Calculated properties

According to DFT (PBEsol), Rh3Co2Ru2Ti (space group Pmm2, #25) has a density ρ of 10.79 g/cc, a nearest-neighbor distance averaged over all atoms of 2.578 Å, a lattice parameter a of 2.702 Å, a lattice constant b of 4.198 Å, a c lattice constant of 9.179 Å and a Co–neighbour distance averaged over the 12 closest atoms of 2.617 Å. According to HSE06 hybrid DFT, Pb4CdTeS4 (space group Immm, #71) has a density ρ of 7.437 g/cc, a nearest-neighbor distance averaged over all atoms of 2.939 Å, a lattice parameter a of 4.246 Å, a lattice constant b of 5.957 Å, a c lattice constant of 21.14 Å and a Te–neighbour distance averaged over the 6 closest atoms of 3.086 Å. According to r2SCAN meta-GGA, Ba2SrInGaSn2 (space group P1, #1) has a density ρ of 5.252 g/cc, a nearest-neighbor distance averaged over all atoms of 3.084 Å, a lattice parameter a of 6.924 Å, a lattice constant b of 6.925 Å, a c lattice constant of 10.96 Å and a Ba–neighbour distance averaged over the 7 closest atoms of 3.620 Å. According to r2SCAN meta-GGA, Sc2CuNi5Ge (space group Cm, #8) has a density ρ of 7.157 g/cc, a nearest-neighbor distance averaged over all atoms of 2.410 Å, a lattice parameter a of 8.571 Å, a lattice constant b of 5.114 Å, a c lattice constant of 5.637 Å and an angle between the a and c axes of the conventional cell of 102.6 °. According to HSE06 hybrid DFT, Na6AsPS8 (space group Pm, #6) has a density ρ of 1.954 g/cc, a nearest-neighbor distance averaged over all atoms of 2.332 Å, a lattice parameter a of 6.803 Å, a lattice constant b of 8.518 Å, a c lattice constant of 7.336 Å and an angle between the a and c axes of the conventional cell of 90.26 °. At the r²SCAN+rVV10 level, CrCuMn2O4F4 (space group Immm, #71) shows a density ρ of 4.796 g/cc, a nearest-neighbor distance averaged over all atoms of 1.900 Å, a lattice parameter a of 5.985 Å, a lattice constant b of 6.074 Å, a c lattice constant of 6.961 Å and a Cu–neighbour distance averaged over the 4 closest atoms of 1.927 Å. According to r2SCAN meta-GGA, Y5MoWS12 (space group C2, #5) has a density ρ of 4.253 g/cc, a nearest-neighbor distance averaged over all atoms of 2.548 Å, a lattice parameter a of 14.88 Å, a lattice constant b of 6.896 Å, a c lattice constant of 8.863 Å and an angle between the a and c axes of the conventional cell of 107.8 °. At the DFT (PBEsol) level, Sn8Ge4Pb3Si (space group Pm, #6) shows a density ρ of 6.177 g/cc, a nearest-neighbor distance averaged over all atoms of 2.674 Å, a lattice parameter a of 7.765 Å, a lattice constant b of 4.457 Å, a c lattice constant of 14.89 Å and an angle between the a and c axes of the conventional cell of 99.70 °. According to r2SCAN meta-GGA, Ni5PdSi3 (space group Amm2, #38) has a density ρ of 7.830 g/cc, a nearest-neighbor distance averaged over all atoms of 2.305 Å, a lattice parameter a of 2.903 Å, a lattice constant b of 11.02 Å, a c lattice constant of 6.419 Å and a Pd–neighbour distance averaged over the 4 closest atoms of 2.381 Å. At the r2SCAN meta-GGA level, SNAS (Sr3Al3Si2NbO14) shows a density ρ of 4.044 g/cc, a nearest-neighbor distance averaged over all atoms of 1.810 Å, a lattice parameter a of 8.234 Å, a c lattice constant of 5.013 Å and a Si–neighbour distance averaged over the 4 closest atoms of 1.633 Å. According to r2SCAN meta-GGA, Sr3PSb (space group Pmmn, #59) has a density ρ of 3.999 g/cc, a nearest-neighbor distance averaged over all atoms of 3.129 Å, a lattice parameter a of 4.736 Å, a lattice constant b of 7.544 Å, a c lattice constant of 9.661 Å and a P–neighbour distance averaged over the 7 closest atoms of 3.119 Å. According to r²SCAN+D3(BJ), NbW2SSe5 (space group Cm) has a density ρ of 7.981 g/cc, a nearest-neighbor distance averaged over all atoms of 2.494 Å, a lattice parameter a of 17.36 Å, a lattice constant b of 3.341 Å, a c lattice constant of 6.645 Å and an angle between the a and c axes of the conventional cell of 106.7 °.